Simulation summary

compound & symmetry & case & theory & remark & result \\
\hline
Rb3Ag3Sb2 & R-3m & on the lattice of Cs3Ag3Sb2 & DD-RSH-CAM & - & calculated smallest direct gap 2.119 eV \\
CsNbCl6 & R-3m & - & r2SCAN+D3(BJ) & doubtful & hole mass (harmonic mean over directions) 2.029 m_e \\
BrI$_2$Sc & C2/m & - & LDA+SOC & - & hole mass (harmonic mean over directions) 0.505 m_e \\
AgCuS$_4$Sr$_2$ & C2/m & - & WC & doubtful: the gap is so narrow that the bands may be crossed or inverted & calculated band gap 0.04 eV \\
CuGdOSe & P4/nmm & uniaxial strain ∥ [100]: +2.25% & HSEsol & - & lowest optical phonon at the zone centre (negative if imaginary) 55.09 cm⁻¹ \\
AgAlAsAuS$_4$ & P1 & - & hybrid DFT (HSE06) & doubtful: it relaxed to a cell whose proportions differ from the given one's by over 8% & calculated band gap 2.75 eV \\
C$_2$N$_2$TaW$_3$ & P3m1 & - & MS0 & - & calculated band gap 0.00 eV \\
RbAsH2 & Imm2 & - & HSE06@PBE & - & calculated smallest direct gap 2.334 eV \\
GeNi$_3$ & P6$_3$/mmc & uniaxial strain ∥ [1$\bar{1}$00]: +2.4% & DFT (r2SCAN) & without LO-TO splitting & top optical phonon 303 cm⁻¹ \\
Al$_3$In$_5$Sb$_8$ & R3m & - & PET-MAD-S 1.6 (machine-learned potential) & - & shear modulus (Hill average) 22.82 GPa; Young's modulus (Hill average) 58.72 GPa; elastic constant C11 80.67 GPa; elastic constant C12 30.25 GPa; elastic constant C13 25.73 GPa; elastic constant C33 87.69 GPa \\
YMn2Al2C & P4/mmm & - & MS-PBEl & - & net moment 0.38 μB per atom \\
Pb3Ge5 & Amm2 & +2.25% biaxial strain in the (010) plane & DFT (r2SCAN) & - & longest distance from Pb to its first shell of neighbours 2.930 Å; strain normal to the (010) plane -2.225 % \\